Computed values

| crystal | case | theory | remark | solution energy (taking up bixbyite Gd2O3 and giving off rutile TiO2) [eV per Gd] | change in vacuum-level discontinuity on dopant incorporation (surface near the dopants minus remote surface) [eV] |
|---|---|---|---|---|---|
| a free-standing (101) film of 6 cation layers cut from anatase (I41/amd) TiO2 | 2×1 cell, bare, doped with 2 Gd for Ti and 1 O vacancy per 39 Å² cell, dopants in the outermost cation layer | r²SCAN on r²SCAN+rVV10 geometries | not checked against measurements | 0.617 | -1.34 |